Calculated properties

compound, case, method, remark, "energy change from the stoichiometric interface (relative to N2 and O2 at 0 K, uncorrected) [eV per N replaced]"
a shorted capacitor of wurtzite Al0.67Sc0.33N (0001) between Al(111) electrodes, "8 cation planes thick, ordered alloy with zigzag chains of the rarer cation, fcc Al strained to fit the film, abrupt single-domain model, with 1/3 N removed and 1/3 O added for each outermost cation at its top interface, polarized away from the top interface", r2SCAN+rVV10, not checked against measurements; an electrode reconstructed in the reference capacitor; includes any change in the interface's reconstruction, -3.08